Calculated properties

With rev-vdW-DF2, we obtain for the dissociation of adsorbed CH3CHCHC into adsorbed CH3CCHC and H on Ru(10-11) (remark: not checked against measurements) an energy change of the surface reaction, each species adsorbed on its own of -0.37 eV.
Calculations on the surface reaction Al(CH3)2I_ads → Al(CH3)I_ads + CH3_ads over Mo(111) with optB88-vdW//rev-vdW-DF2 (remark: this method puts whole depositions too far uphill) yield an energy change of the surface reaction, each species adsorbed on its own of 0.06 eV.
Calculations on the reaction O-[C2H6ClSi]* + Hf(NMe2)4 → O-Hf(NMe2)3* + [C2H6ClSi]NMe2 (Hf(NMe2)4 = tetrakis(dimethylamido)hafnium) at a full inhibitor layer of dichlorodimethylsilane (bound by SiMe2Cl2 + H* → SiC2H6Cl* + HCl; 2.8 per nm²), less one molecule per cell, on non-crystalline SiO2 with 4.1 surface OH groups per square nanometer (1.45 nm² of surface per supercell) with r2SCAN+rVV10 (remark: not checked against measurements; one patch of a glass that a learned potential made; the slab has a lower form) yield a reaction energy with the products still adsorbed, referenced to the separated reactants of -0.63 eV and a ΔE_rxn (separated reactants → separated products) of -0.73 eV.